platinum at the Σ9 (114)[11̄0] symmetric tilt grain boundary in bcc molybdenum, 0.84 nm² per solute atom by RPBE (remark: the same calculation in r2SCAN missed its lab check) → lowest segregation energy, referenced to a substitutional site in bulk Mo (negative values favour segregation) -1.25 eV